At the DFT (PBEsol) level, antisite mixing between the sublattices of cubic Co-Al compound CoAl [Pm-3m] (S = 0.91, where S = 1 is full order and S = 0 a random alloy, magnetic moments started ferromagnetic) (remark: from only two cells; a cell was relaxed with other moments than it ended with) shows a typical Al–Al nearest-neighbor distance of 2.77 Å, a typical nearest-neighbor distance from Al to Co of 2.42 Å and a typical Co–Co nearest-neighbor distance of 2.81 Å.

At the DFT (PBEsol) level, structurally amorphous Ti60Al15C25 (melt-quench model) (remark: some light atoms bonded to each other; a learned potential made the glass) shows a typical Al–Al nearest-neighbor distance of 2.72 Å, a typical nearest-neighbour distance from Al to C of 2.73 Å, a typical nearest-neighbour distance from Al to Ti of 2.66 Å, a typical C–C nearest-neighbor distance of 2.96 Å, a typical nearest-neighbour distance from C to Ti of 2.06 Å and a typical Ti–Ti nearest-neighbor distance of 2.72 Å.

According to DFT (PBEsol), structurally amorphous Nb3Al (melt-quench model) (remark: not fully relaxed; a learned potential made the glass) has a typical Al–Al nearest-neighbor distance of 2.73 Å, a typical nearest-neighbour distance from Al to Nb of 2.70 Å and a typical Nb–Nb nearest-neighbor distance of 2.70 Å.

At the DFT (PBEsol) level, structurally amorphous Ti48Al12O40 (melt-quench model) (remark: a learned potential made the glass) shows a typical Al–Al nearest-neighbor distance of 2.62 Å, a typical nearest-neighbour distance from Al to O of 3.03 Å, a typical nearest-neighbour distance from Al to Ti of 2.68 Å, a typical O–O nearest-neighbor distance of 2.53 Å, a typical nearest-neighbour distance from O to Ti of 1.96 Å and a typical Ti–Ti nearest-neighbor distance of 2.77 Å.

At the DFT (PBEsol) level, random substitution of aluminum by nickel in cubic Ni-Al compound Ni3Al [Pm-3m] (12.0 per 100 lattice sites, i.e. 48% of the Al sublattice, ferromagnetic initialization) shows a typical Al–Al nearest-neighbor distance of 3.47 Å, a typical nearest-neighbor distance from Al to Ni of 2.46 Å and a typical Ni–Ni nearest-neighbor distance of 2.44 Å.

According to DFT (PBEsol), structurally amorphous Ti36Al24N40 (melt-quench model) (remark: a learned potential made the glass) has a typical Al–Al nearest-neighbor distance of 2.66 Å, a typical nearest-neighbour distance from Al to Ti of 2.71 Å, a typical nearest-neighbour distance from Al to N of 1.93 Å, a typical Ti–Ti nearest-neighbor distance of 2.78 Å, a typical nearest-neighbour distance from Ti to N of 1.98 Å and a typical N–N nearest-neighbor distance of 2.71 Å.